DFT results

| Crystal | Space group | Functional | Density of states at the Fermi level with spin-orbit coupling [per eV per atom] | Cohesive energy including spin-orbit coupling [eV per atom] |
|---|---|---|---|---|
| tetragonal MgNb₂Ir₂ | P4/mbm | r2SCAN | 0.60 | 5.90 |